[rev-vdW-DF2] single Ti adatom on bare C54-TiSi2(001) (remark: the same calculation in r2SCAN+rVV10 missed its lab check on metal adatoms; the adatom is only metastable, as it can enter the surface; the adatom is metastable, as it's lower once it enters or rearranges the surface; the thin slab distorts; the surface is metastable, as it has a lower form): E_ads (vs. isolated atom, negative = bound) = -4.508 eV
[GGA-PBEsol] a single Cr adatom on Hf(0001) (remark: the same calculation in r2SCAN+rVV10 missed its lab check on barriers): lowest hopping diffusion barrier = 0.049 eV